Relaxed structures from a DFT study of P on In's site next to P on In's site in InP (F-43m)

They can include metastable forms, forms that only their symmetry keeps from distorting, and reference structures, such as a clean host or a free molecule. Many lattices were held, and may come from another functional. Learned potentials proposed many of the starting structures, and made any amorphous part.

A supercell with the defect (30 In and 34 P atoms, charge +2), relaxed in r2SCAN:
64
Lattice="0 0 11.8134 0 11.8135 0 -11.8135 0 0" pbc="T T T"
In -0.01 0.002 0.008
P -5.824 0.096 0.113
In -8.849 2.957 0.067
P -4.598 1.456 1.445
P -10.246 7.474 1.375
P -1.513 10.338 1.444
P -7.198 10.572 1.353
P -10.359 1.486 1.485
P -1.484 4.434 1.463
P -7.38 4.497 1.453
P -4.43 7.404 1.454
In -8.908 5.939 2.913
In -2.949 5.93 2.934
In -11.794 8.874 2.92
In -5.868 8.896 2.914
In -2.97 11.805 2.935
In -8.85 0.071 2.955
In -5.975 2.994 2.997
In -0.024 2.969 2.965
P -1.485 1.462 4.436
P -10.33 4.428 4.427
P -4.41 4.417 4.41
P -7.392 7.403 4.358
P -1.484 7.4 4.433
P -10.288 10.335 4.435
P -4.424 10.335 4.426
P -7.375 1.443 4.502
In -5.986 5.825 5.827
In -8.908 2.911 5.929
In -2.954 2.941 5.92
In -0.024 5.891 5.888
In -8.845 8.801 5.91
In -2.985 8.867 5.927
In -5.866 11.753 5.959
In -0.007 11.779 5.952
P -4.435 1.461 7.402
P -7.393 4.349 7.401
P -1.484 4.426 7.4
P -10.369 7.379 7.372
P -4.628 7.374 7.361
P -10.25 1.373 7.475
P -7.185 10.063 7.516
P -1.561 10.341 7.451
P -5.807 8.719 8.746
In -8.853 5.907 8.782
In -11.798 2.92 8.883
In -5.869 2.914 8.905
In -2.987 5.936 8.851
In -0.033 8.854 8.851
In -8.694 11.681 8.968
In -3.102 11.774 8.968
P -7.202 7.489 10.075
P -1.514 1.438 10.346
P -10.289 4.435 10.338
P -4.425 4.433 10.332
P -1.558 7.446 10.339
P -10.346 10.334 10.329
P -4.91 10.444 10.415
P -7.191 1.337 10.589
In -8.697 8.971 11.675
In -2.969 2.947 11.794
In -5.872 5.952 11.763
In -0.003 5.955 11.785
In -3.104 8.977 11.754

A supercell with the defect (30 In and 34 P atoms, charge +2), relaxed in PBEsol:
64
Lattice="0 0 11.8134 0 11.8135 0 -11.8135 0 0" pbc="T T T"
In -0.015 0.005 0.004
P -5.827 0.12 0.119
In -8.849 2.956 0.071
P -10.248 7.475 1.375
P -1.518 10.336 1.437
P -7.202 10.582 1.353
P -10.366 1.486 1.485
P -4.596 1.463 1.464
P -1.484 4.434 1.459
P -7.378 4.501 1.452
P -4.429 7.404 1.452
In -8.905 5.937 2.914
In -2.952 5.92 2.933
In -11.796 8.877 2.92
In -5.862 8.905 2.905
In -2.967 11.796 2.94
In -8.851 0.069 2.953
In -5.981 3.003 3.008
In -0.024 2.967 2.967
P -7.387 7.406 4.349
P -1.485 1.462 4.436
P -10.33 4.427 4.427
P -4.402 4.418 4.421
P -1.489 7.397 4.426
P -10.29 10.337 4.434
P -4.423 10.332 4.43
P -7.382 1.448 4.501
In -5.99 5.831 5.827
In -8.905 2.913 5.937
In -2.947 2.938 5.929
In -0.026 5.887 5.885
In -8.846 8.792 5.907
In -2.98 8.862 5.935
In -5.866 11.758 5.954
In 0.001 11.784 5.953
P -4.43 1.454 7.403
P -7.387 4.352 7.402
P -1.483 4.431 7.404
P -10.37 7.372 7.369
P -4.621 7.369 7.369
P -1.554 10.344 7.448
P -10.247 1.375 7.477
P -7.197 10.072 7.496
P -5.808 8.734 8.735
In -8.847 5.906 8.787
In -0.028 8.851 8.848
In -11.795 2.917 8.881
In -5.862 2.91 8.903
In -2.98 5.938 8.865
In -8.688 11.676 8.975
In -3.113 11.747 8.974
P -7.2 7.494 10.07
P -1.52 1.434 10.335
P -10.289 4.434 10.337
P -4.423 4.432 10.333
P -1.553 7.451 10.344
P -10.351 10.332 10.331
P -4.939 10.41 10.411
P -7.2 1.357 10.583
In -8.69 8.973 11.674
In -3.11 8.977 11.749
In -2.968 2.937 11.795
In -5.868 5.955 11.759
In 0 5.953 11.782

A supercell with the defect (30 In and 34 P atoms, charge +2), relaxed in RPBE:
64
Lattice="0 0 11.8134 0 11.8135 0 -11.8135 0 0" pbc="T T T"
In -0.01 0.002 0.002
P -5.824 0.125 0.125
In -8.853 2.957 0.07
P -7.381 4.506 1.449
P -4.429 7.41 1.449
P -10.241 7.483 1.363
P -1.523 10.333 1.428
P -7.197 10.594 1.356
P -10.368 1.487 1.487
P -4.598 1.464 1.464
P -1.484 4.439 1.458
In -8.912 5.942 2.911
In -2.949 5.932 2.933
In -11.794 8.878 2.91
In -5.866 8.908 2.906
In -2.965 11.797 2.937
In -8.853 0.07 2.957
In -5.989 3.009 3.009
In -0.029 2.969 2.969
P -7.388 7.407 4.348
P -1.484 1.459 4.439
P -10.329 4.427 4.426
P -4.398 4.419 4.418
P -1.481 7.405 4.427
P -10.292 10.336 4.433
P -4.422 10.334 4.431
P -7.381 1.448 4.506
In -5.996 5.825 5.825
In -8.911 2.912 5.942
In -2.949 2.935 5.931
In -0.025 5.885 5.885
In -8.846 8.793 5.907
In -2.978 8.862 5.936
In -5.868 11.758 5.958
In -0.001 11.779 5.957
P -4.429 1.45 7.409
P -7.388 4.348 7.407
P -1.481 4.428 7.405
P -10.369 7.371 7.37
P -4.621 7.368 7.367
P -10.241 1.363 7.483
P -7.188 10.063 7.499
P -1.557 10.344 7.453
P -5.798 8.73 8.731
In -8.847 5.907 8.793
In -0.025 8.85 8.85
In -11.794 2.909 8.878
In -5.866 2.906 8.908
In -2.979 5.936 8.862
In -8.672 11.675 8.978
In -3.125 11.731 8.987
P -7.188 7.498 10.064
P -1.523 1.427 10.333
P -10.292 4.433 10.335
P -4.422 4.43 10.334
P -1.557 7.454 10.344
P -10.343 10.331 10.33
P -4.966 10.402 10.402
P -7.197 1.356 10.594
In -8.672 8.978 11.674
In -3.125 8.988 11.731
In -2.965 2.935 11.797
In -5.868 5.956 11.757
In -0.001 5.957 11.779
